Calculated properties

According to ωB97M-V//ωB97X-D3(BJ), the gas-phase dissociative electron attachment e⁻ + BMe(NH2)2 → BMe(NH2)⁻ + NH2 (remark: not checked against measurements) has a thermodynamic threshold energy at 0 K of 5.52 eV. According to r2SCAN ΔSCF on r2SCAN+rVV10 geometries, a C atom (in C3H7Cl2Si; bonded to 3 H and C) of reacted Si(nPr)Cl3 (split into C3H7Cl2Si (on Hf and O) and Cl (on Hf)) on (-111)-oriented monoclinic HfO2 after surface hydroxylation (2.3 × 10¹⁴ terminal and 2.3 × 10¹⁴ bridging OH groups/cm²) (adsorption density 0.76 nm⁻²) (remark: its lab check passed, but had no case like this; other products may be lower) has a C 1s binding energy (referenced to the vacuum level of the adsorbate-free surface, calibrated to one measured line) of 289.48 eV. According to r2SCAN meta-GGA, an O atom (bonded to 3 In and 1 Ga; 3.67 Å from the defect) at interstitial H (charge -1; as a hydroxyl; nearest metals Ga at 2.4 Å, In at 2.4 Å, Zn at 2.6 Å, In at 2.8 Å and In at 3.1 Å) in amorphous InGaZnO_x (In/Ga/Zn molar ratio 10/1/1) (remark: not checked against measurements; a learned potential made the glass; metals trap two of the electrons, and in HSE06 such forms are almost never as stable as charge +1; includes a lasting rearrangement of the glass; without the cell's charged background, about 0.2 eV higher per unit of positive charge; with the core hole its sign may differ) has an initial-state contribution to the O 1s binding energy shift from the average over O atoms in the defect-free film of 0.28 eV and an O 1s BE shift (initial state only, same atom, defective minus pristine) of -0.15 eV. At the HSE06 on r2SCAN geometries level, an O atom (bonded to 3 In and 1 Zn; 3.87 Å from the defect) at interstitial H (charge -1; as a hydroxyl; nearest metals In at 2.6 Å, In at 2.6 Å, Zn at 2.7 Å, In at 2.7 Å and Zn at 2.7 Å) in a-In-Zn-O (cation ratio In:Zn = 1:1) (remark: such values missed their lab check; a learned potential made the glass; the structure isn't a minimum in HSE06; it may ionize in a larger cell; metals trap two of the electrons, and in HSE06 such forms are almost never as stable as charge +1; includes a lasting rearrangement of the glass) shows a ¹⁷O quadrupolar coupling constant C_Q of 1.58 MHz. According to r2SCAN-D4/SMD//B3LYP-D4, the aq. reaction producing SiH3(OH) + SiF(OH)2(CH2SiH3) from HF + Si(OH)2(OSiH3)(CH2SiH3) (non-ionized species at 1 mol·L⁻¹ in pure water, solvent not modeled explicitly) (remark: checked against only a few measurements; the continuum hydrates HF too weakly) has a ΔG of reaction (25 °C) of -35.2 kJ mol⁻¹. According to r2SCAN meta-GGA, an O atom (neighbours Ga at 1.81 Å (which has 4 O), Zn at 1.92 Å (4 O), In at 2.12 Å (5 O); 3.58 Å from the defect) at an O vacancy holding one H (charge -1; as H on metal; the missing O was bonded to 2 In and 1 Ga; nearest metals Ga at 1.8 Å, In at 2.2 Å, Zn at 2.7 Å, Ga at 3.0 Å and In at 3.2 Å) in low-density a-InGaZnO4 (ρ = 4.75 g/cm³) (remark: such values missed their lab check; a learned potential made the glass; it may ionize in a larger cell; metals trap two of the electrons, and in HSE06 such forms are almost never as stable as charge +1) has a ¹⁷O quadrupolar coupling constant C_Q of 4.47 MHz and an asymmetry η_Q of the quadrupole coupling tensor of 0.46. At the r2SCAN meta-GGA level, P occupying Sc sites at the coincidence-lattice interface of Al3Sc(111) against N-terminated TaN(0001) (WC structure) (A = 0.87 nm² per solute, coincidence lattice of 1:4 surface meshes, azimuthal rotation 0°, TaN strained by -1.6% and -1.6%) (remark: not checked against measurements; an idealized interface, with no sites tried inside the TaN) shows a min E_seg vs. substitutional solute in bulk Al3Sc (E_seg < 0: segregation favored) of -0.70 eV. At the HSE06 hybrid DFT level, Bi-substituted polar orthorhombic ZrO2 with Bi on 6.25% of cation sites and 1.56% of the O sites vacant to compensate it (cell and ions relaxed to zero stress, single Zr30Bi2O63 SQS cell) (remark: not checked against measurements) shows an average ion-clamped dielectric constant ε_∞ of 4.76. According to transition-state theory on PBEsol, a lone Mo adatom on the Ti-alloyed Cu(100) surface, with Ti in 25% of top-layer sites (remark: not checked against measurements; the search for paths was incomplete; the adatom is metastable, as it's lower once it enters or rearranges the surface; a saddle lies slightly off the traced path; the added element's arrangement is assumed; the prefactor is assumed, and may be tenfold off) has a jump rate per path along the easiest diffusion direction at 25 °C of 13 s⁻¹, a jump rate per path along the easiest diffusion direction at 100 °C of 3600 s⁻¹, a jump rate per path along the easiest diffusion direction at 250 °C of 2.4e+06 s⁻¹ and a jump rate per path along the easiest diffusion direction at 400 °C of 9.4e+07 s⁻¹. According to CCSD(T)//PBE0-D3(BJ), the gas-phase reaction SnMe3(NHEt) → SnHMe3 + HN=CHMe (remark: not checked against measurements) has a ΔrH(298 K) of 86.5 kJ mol⁻¹. At the r2SCAN meta-GGA level, substitutional Cl on the O site in amorphous In-Ga-O (In:Ga = 3:1) (O site, d(O–Ga) = 1.84, 1.98 Å and d(O–In) = 2.24, 2.43 Å in the pristine structure) (remark: a learned potential made the glass; not checked against measurements; one site in one model; includes a lasting rearrangement of the glass) shows a (+1/-1) charge transition level below the CBM of -0.62 eV. According to collision-limit rate theory on CCSD(T)//ωB97X-D3(BJ), the gas-phase ligand-exchange reaction MoI4 + BH3 → MoHI3 + BH2I (remark: not checked against measurements; no saddle was found, and the real rate may be far lower) has a log10 rate constant (upper bound, cm3 molecule-1 s-1, 100 °C, high-P limit) of -15.5, a log10 rate constant (upper bound, cm3 molecule-1 s-1, 200 °C, high-P limit) of -13.7, a log10 rate constant (upper bound, cm3 molecule-1 s-1, 300 °C, high-P limit) of -12.5 and a log10 rate constant (upper bound, cm3 molecule-1 s-1, 400 °C, high-P limit) of -11.6. According to LAK, titanium on zirconium's site in a stack of monoclinic ZrO2(010) sandwiched between TiN(001) electrodes (2.0 Å from the outermost electrode layer at interface 1, site with 1 N + 6 O nearest neighbours, areal density 9.2×10¹³ cm⁻²) (remark: one site in one model) has a change in the electrode's Bader electron count caused by the defect of -0.27 and a net atomic charge of Ti from Bader analysis of 2.15 e. According to RPBE//rev-vdW-DF2, the dissociation of adsorbed OH into adsorbed H and O on Ni/Si-terminated NiSi(111) has a forward activation barrier from the adsorbed reactant of 1.12 eV. At the r2SCAN+rVV10 level, a parallel bilayer of SnS2 on GaS in AbbA BcA stacking (sites lettered from the bottom, anions in capitals, strained to a common lattice) (remark: not checked against measurements) shows a valence band maximum with respect to the top-side vacuum level, at 0.24 of the Γ→K distance of -6.375 eV, a VBM weight on layer 1 from the bottom of 93 %, a VBM weight on layer 2 from the bottom of 7 %, a conduction band edge at M with respect to the vacuum level above the slab of -5.101 eV, a layer 1 character of the conduction-band minimum (bottom layer = 1) of 2 % and a layer 2 character of the conduction-band minimum (bottom layer = 1) of 98 %. At the HISS level, hydrogen interstitial (H_i) in a-In-Ga-Zn-O with In:Ga:Zn = 1:3:6 (model 7 (154 atoms/cell)) (remark: a learned potential made the glass; the activation energy is too high, to judge by measurements) shows a long-range diffusion barrier relative to the most stable site, q = +1 of 1.36 eV. According to HISS, an O vacancy with added 2 H near the interface of amorphous HfO2 on amorphous InGaZn4O7 (0.6 Å into the amorphous InGaZn4O7 from interface 1) (remark: one site in one model; one charge is only metastable; the same calculation in HSE06 missed its lab check) has a (+2/+1) charge transition level above the a-InGaZn4O7 VBM of 5.50 eV. According to ωB97M-V//ωB97X-D3(BJ), gaseous CF3CF2CF2CF2CF2 (remark: not checked against measurements) has an ionization energy (adiabatic) of 8.77 eV. According to r2SCAN with semicore states, an O atom (bonded to 4 Zn at 1.92 to 2.03 Å) in a-In-Zn-O (cation ratio In:Zn = 1:5) (pristine, quenched model 2) (remark: such values missed their lab check; a learned potential made the glass) has a ¹⁷O quadrupolar coupling constant C_Q of -2.24 MHz. According to r2SCAN meta-GGA, substitutional Cl on the O site in amorphous In-Ga-O (In:Ga = 1:2) (O site, first coordination shell in the undefected structure: 3 Ga at 1.86, 1.87, 2.06 Å) (remark: a learned potential made the glass; not checked against measurements; one site in one model; includes a lasting rearrangement of the glass) has a reaction energy for filling the oxygen vacancy with ½Cl2 (charge state 0 → +1, Fermi level at the CBM, negative if favorable) of -2.83 eV and a reaction energy for filling the oxygen vacancy with ½Cl2 (charge state +2 → +1, Fermi level at the CBM, negative if favorable) of -2.17 eV. At the BEEF-vdW on rev-vdW-DF2 geometries level, an ordered monolayer of the alkene C14H25F3 (Si-H* + R-CH=CH2 → Si-CH2CH2R*, R = 12,12,12-trifluorododecyl) on H/Si(111) (1 ML, on-top sites) (remark: not checked against measurements; a small difference, which magnifies errors) shows an incremental reaction energy per added molecule (3.13 → 3.91 nm⁻², negative if exothermic) of -1.9 eV. According to PBEsol ΔSCF on r2SCAN+rVV10 geometries, an S atom (bonded to 2 C) of gaseous dimethyl sulfide (Me2S) (one molecule in free space) has a S 2p3/2 CEBE (vs. vacuum, calibrated to one measured line) of 169.01 eV and a S 2p3/2 XPS peak shift in binding energy, referenced to S with 2 bonded H neighbours in H2S vapour of -1.19 eV. According to r2SCAN+rVV10 on rescaled rev-vdW-DF2 geometries, Al in place of one Si atom 4.4 Å below the Si-terminated tetragonal WSi2(112) surface (remark: the same calculation in rev-vdW-DF2 missed its lab check on pure metals) has a substitutional energy of Al at the Si site (μ_Al and μ_Si from the pure solids) of 0.11 eV. At the harmonic transition-state theory on rev-vdW-DF2 level, the reaction AlH(CH3)2* → AlH(CH3)* + CH3* on Al-terminated θ-CuAl2(001) precovered with 15.7 Al per nm² (1.46 nm² cell) (remark: this method missed its lab check on clean surfaces' barriers) shows a decadic logarithm of the forward rate coefficient in s⁻¹ at 200 °C of 8.2, a decadic logarithm of the forward rate coefficient in s⁻¹ at 300 °C of 8.9, a decadic logarithm of the forward rate coefficient in s⁻¹ at 400 °C of 9.4, a common logarithm of the rate constant of the back reaction in s⁻¹ per site, at 300 °C and unit coverages of 7.2 and a log₁₀ of the surface reaction probability per collision from the gas phase at 300 °C of 0.0. At the rev-vdW-DF2//r2SCAN+rVV10 level, the reaction O-H* + MoCl5 → O-MoCl4* + HCl at a full inhibitor layer of aniline (bound by aniline + OH* → C6H6N* + H2O; 4.5 per nm²), less one molecule per cell, on amorphous Al2O3 with 7.2 OH per nm² (1.11 nm² cell) (remark: not checked against measurements; a surface atom is drawn up, over an unknown barrier; one patch of a glass that a learned potential made; the slab has a lower form) shows a reaction energy with the products still adsorbed, referenced to the separated reactants of 0.83 eV and a reaction energy to the fully separated products, referenced to the separated reactants of 0.63 eV. According to ωB97M-V/SMD//B3LYP-D4, the reaction of SiF3-NH2 (SiN cluster model) with liquid water to break the Si-N bond (associative pathway in pure water, 3 extra explicit H2O) (remark: this method missed its lab check; no saddle was found, so a constrained structure stands in for it) has an electronic energy of the Si–O bond-forming first transition state with respect to the separated reactants of -18.3 kJ mol⁻¹. At the rev-vdW-DF2 level, the reaction Ta(N(CH3)2)5(g) + 2 SiHCl3(g) → TaSi2(s) + 5 HCN(g) + 1/2 H2(g) + 5 CH4(g) + 6 HCl(g) (remark: this method missed its lab check, putting depositions too far uphill) shows a reaction energy (electronic) of 10.59 eV, a Gibbs free energy change at 200 °C for gaseous reactants and products each at 1 bar of -0.09 eV, a Gibbs free energy change at 300 °C for gaseous reactants and products each at 1 bar of -2.03 eV and a Gibbs free energy change at 400 °C for gaseous reactants and products each at 1 bar of -3.97 eV. At the LAK on r2SCAN geometries level, an O atom (bonded to 3 Ga; 2.46 Å from the defect) at an O vacancy (charge +2; the missing O was bonded to 3 Ga; nearest metals Ga at 2.1 Å, Ga at 2.1 Å, Ga at 2.3 Å, Ga at 2.7 Å and Ga at 3.1 Å) in amorphous Ga2O3 (remark: such values missed their lab check; a learned potential made the glass) shows a ¹⁷O quadrupolar coupling constant C_Q of 5.65 MHz. At the r2SCAN-D4//ωB97X-D3(BJ) level, the gas-phase dissociative ionization e⁻ + IrO2 → IrO⁺ + O + 2 e⁻ (remark: not checked against measurements; includes a large, rough spin-orbit shift) shows a thermodynamic threshold energy at 0 K of 14.92 eV. At the r2SCAN+rVV10 level, a free-standing (101) film of 5 cation layers cut from tetragonal (P42/nmc) ZrO2 (indexed on a 3.6 × 3.6 × 5.2 Å cell, at +3% biaxial strain, bare) (remark: not checked against measurements; it may have no barrier to the lower form; only metastable) shows a d_1,2 (cation layers numbered from the surface, mean of both surfaces) of 2.835 angstrom and a d_2,3 (cation layers numbered from the surface, mean of both surfaces) of 2.867 angstrom. At the r2SCAN+rVV10 level, the reaction Ru(tmm)(CO)3 → C7H5O3Ru* + H* (by C-H scission; Ru(tmm)(CO)3 = tricarbonyl(trimethylenemethane)ruthenium) on W native oxide, modeled as a-WO3 with 4.1 OH/nm² (lateral cell area: 1.46 nm²) (remark: one patch of a glass that a learned potential made) shows a final-state (FS) bond length of the new H–O bond of 0.98 angstrom and a final-state (FS) bond length of the new C–W bond of 2.13 angstrom. At the scalar-relativistic LDA level, a pair of neutral Zr and Os atoms in vacuum (lowest-energy state found, with respect to the isolated atoms) (remark: not checked against measurements; lacks spin-orbit coupling, which matters here) shows an interaction energy ΔE_int at 1.8 Å of -7.111 eV and an interaction energy ΔE_int at 2 Å of -8.652 eV.